HSE06 hybrid DFT gives the (001) surface of SrNb2O6 (P21/c) (ending in 2 O over Sr, from the bulk band edges) an electron affinity (EA) of 3.10 eV. r2SCAN meta-GGA gives the half-Heusler SnNiTh(100) surface (terminated by half a plane of Ni, with ThSn beneath, from the bulk band edges) an electron affinity (EA) of 3.62 eV.